{"compound": "tetragonal Sr₂TeSe₂", "space_group": "I4/mmm", "system": "under an applied pressure of 1 GPa", "method": "GGA-PBEsol", "mean electron mass [m_e]": 0.30}
{"compound": "monoclinic ScSb₃Se₄Te₂", "space_group": "Cm", "system": "[010] axis strained by -3%, remaining dimensions unchanged", "method": "DFT-LDA", "mean electron mass [m_e]": 0.29}
{"compound": "tetragonal B₇NP₆", "space_group": "I4̄m2", "system": "+1.5% (001) biaxial strain", "method": "GFN1-xTB (tight binding)", "mean electron mass [m_e]": 0.44}
{"compound": "monoclinic C₁₈H₁₅NO₂", "space_group": "P2₁", "system": "under an applied pressure of 1.5 GPa", "method": "rVV10", "remark": "doubtful: the result may have an error that comes from the set-up or the analysis", "mean electron mass [m_e]": 2.63}
{"compound": "trigonal ordered Ga₀.₅Al₀.₅Sb", "space_group": "P3m1", "method": "DFT-LDA", "mean electron mass [m_e]": 0.08}
{"compound": "rhombohedral Y₂Zn₃O₆", "space_group": "R3m", "method": "GGA-PBEsol", "mean electron mass [m_e]": 0.29}
{"compound": "cubic neon", "space_group": "Fm3̄m", "method": "rVV10", "mean electron mass [m_e]": 0.77, "lab value": "Ne (solid, Fm-3m): electron mass = 0.5 m_e (from Wannier series of methyl iodide impurity, impurity absorption spectra)"}
{"compound": "triclinic C₄H₁₆B₅NO₁₁", "space_group": "P1", "system": "+1.5% (001) biaxial strain", "method": "r2SCAN+rVV10", "remark": "doubtful: the cell isn't fully relaxed", "mean electron mass [m_e]": 0.71}
{"compound": "monoclinic Cu2SiS3", "space_group": "Cc", "system": "+5.4% shear strain between [100] and [010]", "method": "r2SCAN+D3(BJ)-ATM", "mean electron mass [m_e]": 0.28}
{"compound": "hexagonal GaAlZn₄O₇", "space_group": "P6₃/mmc", "system": "+1.5% (0001) biaxial strain", "method": "r2SCAN meta-GGA", "mean electron mass [m_e]": 0.25}
{"compound": "orthorhombic Ag₃PSe₄", "space_group": "Pmn2₁", "system": "+3% (001) biaxial strain", "method": "GGA-PBEsol", "remark": "doubtful: the gap is so narrow that the bands may be inverted", "mean electron mass [m_e]": 0.13}
{"compound": "γ-gallium(II) selenide", "method": "HSE06+D3", "mean electron mass [m_e]": 0.15, "lab value": "GaSe (phase not stated): electron mass = 1.6 m_e (along c, indirect-gap conduction band minimum)"}